First-principles data

Q: What does GGA-PBEsol give for a (10-10)-oriented surface of Pd2SiY (P63/mmc, #194) (3.7 Å thick film)?
A: The vacuum work function is 3.59 eV.

Q: What does LDA give for HfNi4Pt (F-43m, #216)?
A: The electronic DOS in a window of about ±0.4 eV centered on the Fermi energy is 1.177 states/eV per atom.

Q: What does HSE give for Al3Ga5N7P (P3m1, #156) (remark: doubtful)?
A: The calculated E_gap (HOMO-LUMO) is 0.092 eV.

Q: What does optB88-vdW give for a (110)-oriented surface of ordered PbS0.5Se0.5 (I41/amd, #141) (8.5 Å thick film)?
A: The conduction band minimum below the vacuum level is 3.50 eV.